DFT results

## WC-type TaN, +6.75% shear strain between [1-100] and [11-20]
r2SCAN+SOC results
average DOS within approximately ±0.2 eV of the Fermi level: 0.018 states/eV per atom

## GaZnSr6 (Cmmm)
BEEF-vdW results
average DOS within approximately ±0.2 eV of the Fermi level: 0.864 states/eV per atom

## AlFeMnV (F-43m)
LDA results
average DOS within approximately ±0.2 eV of the Fermi level: 0.964 states/eV per atom
Fermi velocity averaged over the Fermi surface: 2.081 10⁵ m/s
spin polarization near the Fermi level: -32.57 %
largest local spin magnetic moment μ_spin: 0.459 μ_B

## Ag3Ti2 (I4/mmm)
GGA-PBEsol results
average DOS within approximately ±0.2 eV of the Fermi level: 0.960 states/eV per atom
spin polarization near the Fermi level: -2.98 %
largest local spin magnetic moment μ_spin: 0.484 μ_B